ordered Ge0.625Si0.375 (space group Amm2), neutral Si-on-Ge antisite (site 3 of 4), 48-atom cell, Ge-rich | PET-OMAD-S (machine-learned potential) | formation enthalpy: -0.03 eV
Ag7Al (space group P4/mmm) | HISS (remark: doubtful) | DOS within ~0.4 eV of EF: 0.247 states/eV per atom
La2Pd3AuSb4 (space group C222), As substitutional on Sb (site 2 of 3), 1 in 12 | DFT (PBEsol) | substitution energy: -0.15 eV
L12 Pt3In | r2SCAN+rVV10 | DOS within ~0.4 eV of EF: 0.676 states/eV per atom
Sc4IrCoNi2(11-20) (space group R-3m), 11.1 Å film | r2SCAN+rVV10 | work function Φ: 3.93 eV
RuI3 (space group R-3), sheet, 3 layers | rVV10 | energy of cleavage: 0.36 J m-2
IrBiSe(0 0 1) (space group P213), 6.3 Å film | r2SCAN+D3(BJ)-ATM | EA: 4.30 eV
LaRhGe2(0 0 1) (space group Cmcm), 4.3 Å film | DFT (r2SCAN) | DOS within ~0.2 eV of EF: 0.805 states/eV per atom